Computed values

SrPt2Ge (space group P63/mmc), (10-10) surface, 7.5 Å film; r2SCAN meta-GGA; average nearest-neighbor distance: 2.613 Å; z_max − z_min of the slab's atomic positions: 5.987 Å; smallest interatomic separation: 2.446 Å
SnAg2S2Te (space group Cmc21), (100) slab, film 18.4 angstroms in thickness; HSE06 hybrid DFT; average nearest-neighbor distance: 2.486 Å; z_max − z_min of the slab's atomic positions: 16.66 Å; smallest interatomic separation: 2.373 Å
Pb4SnS4Se (space group Imm2), (010) surface, 8.9 Å film; HSE06 hybrid DFT; average nearest-neighbor distance: 2.811 Å; z_max − z_min of the slab's atomic positions: 6.035 Å; smallest interatomic separation: 2.705 Å
LaN2 (space group C2/c), (010) slab, film 4.1 angstroms in thickness; r2SCAN meta-GGA; average nearest-neighbor distance: 1.651 Å; z_max − z_min of the slab's atomic positions: 2.685 Å; smallest interatomic separation: 1.285 Å
CoIr, (010)-oriented film, approximately 8 Å in thickness, {0001}-oriented in the parent hexagonal frame, ruthenium in place of the outermost cobalt; DFT (PBEsol); average nearest-neighbor distance: 2.561 Å; thickness d from the bottommost to the topmost atom: 6.292 Å; nearest-neighbour distance from a substitution site to the rest of the slab: 2.561 Å
BiIn3Ag2 (space group Fmm2), (110) slab, film 4.9 angstroms in thickness; r2SCAN meta-GGA; average nearest-neighbor distance: 2.845 Å; z_max − z_min of the slab's atomic positions: 3.337 Å; smallest interatomic separation: 2.757 Å
VTi3C2P2 (space group P3m1), (11-20) slab, film 4.7 angstroms in thickness; r2SCAN meta-GGA; average nearest-neighbor distance: 2.119 Å; z_max − z_min of the slab's atomic positions: 3.707 Å; smallest interatomic separation: 1.945 Å
AlScN2 (space group P4/nmm), (101) slab, film 11.5 angstroms in thickness; HSE06 hybrid DFT; average nearest-neighbor distance: 1.953 Å; z_max − z_min of the slab's atomic positions: 11.11 Å; smallest interatomic separation: 1.798 Å
Al2Co3Ti (space group Cmmm), (010) slab, film 12.2 angstroms in thickness; r2SCAN meta-GGA; average nearest-neighbor distance: 2.454 Å; z_max − z_min of the slab's atomic positions: 10.39 Å; smallest interatomic separation: 2.412 Å
In5AgNi2Pd2 (space group P3m1), (11-20) slab, film 8.8 angstroms in thickness; r2SCAN meta-GGA; average nearest-neighbor distance: 2.647 Å; z_max − z_min of the slab's atomic positions: 7.000 Å; smallest interatomic separation: 2.536 Å
TaLaN2O (space group Pbcm), (010) slab, film 8.4 angstroms in thickness; HSE06 hybrid DFT; average nearest-neighbor distance: 2.060 Å; z_max − z_min of the slab's atomic positions: 7.546 Å; smallest interatomic separation: 1.852 Å
AlSiP3 (space group Pnma), (001) slab, film 6.1 angstroms in thickness; r2SCAN meta-GGA; average nearest-neighbor distance: 2.263 Å; z_max − z_min of the slab's atomic positions: 4.837 Å; smallest interatomic separation: 2.182 Å
AuCsSe3 (space group C2/c), (001) slab, film 10.6 angstroms in thickness; HSE06 hybrid DFT; average nearest-neighbor distance: 2.628 Å; z_max − z_min of the slab's atomic positions: 10.12 Å; smallest interatomic separation: 2.357 Å
In2Au3Pd (space group C2/m), (100) slab, film 17.8 angstroms in thickness; DFT (PBEsol); average nearest-neighbor distance: 2.765 Å; z_max − z_min of the slab's atomic positions: 17.22 Å; smallest interatomic separation: 2.648 Å
NbZr4N4 (space group I4/m), (100) slab, film 14.1 angstroms in thickness; r2SCAN meta-GGA; average nearest-neighbor distance: 2.175 Å; z_max − z_min of the slab's atomic positions: 13.50 Å; smallest interatomic separation: 2.056 Å
NbTlNa2O4 (space group I-42m), (100) slab, film 8.8 angstroms in thickness; DFT (PBEsol); average nearest-neighbor distance: 2.057 Å; z_max − z_min of the slab's atomic positions: 7.784 Å; smallest interatomic separation: 1.812 Å
RuW4V5 (space group P4/mmm), (110) slab, film 8.6 angstroms in thickness; r2SCAN meta-GGA; average nearest-neighbor distance: 2.565 Å; z_max − z_min of the slab's atomic positions: 6.444 Å; smallest interatomic separation: 2.442 Å
CuBa2P2O8 (space group C2/m), (001) slab, film 19.8 angstroms in thickness; HSE06 hybrid DFT (remark: not the ground state); average nearest-neighbor distance: 1.733 Å; z_max − z_min of the slab's atomic positions: 17.83 Å; smallest interatomic separation: 1.506 Å
Ni6PdFe2 (space group C2/m), (001) slab, film 7.1 angstroms in thickness; DFT (PBEsol); average nearest-neighbor distance: 2.395 Å; z_max − z_min of the slab's atomic positions: 6.130 Å; smallest interatomic separation: 2.346 Å
NiCo4 (space group I4/m), (110) slab, film 11.6 angstroms in thickness; DFT (PBEsol); average nearest-neighbor distance: 2.385 Å; z_max − z_min of the slab's atomic positions: 10.58 Å; smallest interatomic separation: 2.312 Å
AlAgMg2S4 (space group I-42m), (100) slab, film 11.3 angstroms in thickness; HSE06 hybrid DFT; average nearest-neighbor distance: 2.304 Å; z_max − z_min of the slab's atomic positions: 11.55 Å; smallest interatomic separation: 2.174 Å
CsPSSe2 (space group Immm), (110) slab, film 11.4 angstroms in thickness; HSE06 hybrid DFT; average nearest-neighbor distance: 2.454 Å; z_max − z_min of the slab's atomic positions: 8.755 Å; smallest interatomic separation: 2.125 Å
CoPt3 (space group Pmmm), (110) surface, 4.4 Å film; r2SCAN meta-GGA; average nearest-neighbor distance: 2.637 Å; z_max − z_min of the slab's atomic positions: 2.340 Å; smallest interatomic separation: 2.613 Å
NiRhFeMo (space group I-4m2), (100) slab, film 5.5 angstroms in thickness; DFT (PBEsol); average nearest-neighbor distance: 2.527 Å; z_max − z_min of the slab's atomic positions: 3.624 Å; smallest interatomic separation: 2.504 Å
SnRh3 (space group Pm-3m), (111) slab, film 11.3 angstroms in thickness; r2SCAN meta-GGA; average nearest-neighbor distance: 2.710 Å; z_max − z_min of the slab's atomic positions: 9.243 Å; smallest interatomic separation: 2.685 Å
Sn2In2Ag5 (space group P-1), (010) slab, film 5.1 angstroms in thickness; DFT (PBEsol); average nearest-neighbor distance: 2.811 Å; z_max − z_min of the slab's atomic positions: 3.258 Å; smallest interatomic separation: 2.768 Å
FeMn2B2 (space group P4/mbm), (101) slab, film 9.0 angstroms in thickness; DFT (PBEsol); average nearest-neighbor distance: 1.986 Å; z_max − z_min of the slab's atomic positions: 8.408 Å; smallest interatomic separation: 1.780 Å
GaZn4Au (space group P4/mmm), (110) slab, film 9.7 angstroms in thickness; r2SCAN meta-GGA; average nearest-neighbor distance: 2.587 Å; z_max − z_min of the slab's atomic positions: 7.567 Å; smallest interatomic separation: 2.561 Å
Be2SrN2 (space group I4/mcm), (100) slab, film 11.2 angstroms in thickness; HSE06 hybrid DFT; average nearest-neighbor distance: 1.781 Å; z_max − z_min of the slab's atomic positions: 10.04 Å; smallest interatomic separation: 1.497 Å
AlPt2Ti (space group P4/mmm), (110) slab, film 8.0 angstroms in thickness; r2SCAN meta-GGA; average nearest-neighbor distance: 2.629 Å; z_max − z_min of the slab's atomic positions: 6.487 Å; smallest interatomic separation: 2.512 Å
Ti3SiO (space group Cmcm), (110) slab, film 9.0 angstroms in thickness; r2SCAN meta-GGA; average nearest-neighbor distance: 2.144 Å; z_max − z_min of the slab's atomic positions: 7.992 Å; smallest interatomic separation: 1.995 Å
Hf4GeC2P (space group P-6m2), (11-20) slab, film 5.0 angstroms in thickness; r2SCAN meta-GGA; average nearest-neighbor distance: 2.296 Å; z_max − z_min of the slab's atomic positions: 3.973 Å; smallest interatomic separation: 2.138 Å